Simulation summary

Compound & Space group & System & Functional & Remark & Result & measured \\
\hline
cubic PbCsF$_{3}$ & - & biaxially strained by -0.75% in the (001) plane & MACE-MPA-0 (machine-learned potential) & - & energy relative to the unstrained structure 0.755 meV per atom; average in-plane stress (tensile positive) -0.694 GPa & - \\
ZrAs & Fm-3m & - & DFT (PBE) & - & density 6.738 g cm⁻³; avg. NN distance r$_{NN}$ 2.736 Å; a 5.471 Å; closest interatomic contact involving zirconium 2.736 Å & a = 5.434 Å (B1) \\
Ni$_{3}$CoSi$_{4}$ & Pm & biaxially strained by +3% in the (010) plane & GFN1-xTB (tight binding) & - & energy relative to the unstrained structure 7.615 meV per atom; average in-plane stress (tensile positive) 3.166 GPa & - \\
Ti$_{2}$HfBa$_{3}$O$_{9}$ & P4/mmm & - & MACE-MPA-0 (machine-learned potential) & without LO-TO splitting & ω$_{max}$(Γ) 724 cm-1 & - \\
Sn$_{2}$Ag$_{3}$Ni$_{3}$ & Pmm2 & uniaxial [001] strain of -0.8% & MACE-MPA-0 (machine-learned potential) & - & energy relative to the unstrained structure 0.127 meV per atom; uniaxial tensile stress (negative in compression) -0.315 GPa & - \\
Ti$_{2}$PbBaO$_{6}$ & Amm2 & - & DFT (PBEsol) & - & electron band mass 0.75 m₀ & - \\
CaRuO3 & Imma & - & MACE-MPA-0 (machine-learned potential) & - & isotropic shear modulus μ (Hill approximation) 45.34 GPa; Young's modulus (Voigt–Reuss–Hill average) 124.5 GPa; highest Γ-point phonon frequency of the simulation cell 591.2 cm-1 & - \\
α-GaPO$_{4}$ & P3$_{1}$21 & - & DFT (PBE) & without LO-TO splitting & ω$_{max}$(Γ) 1133 cm-1 & - \\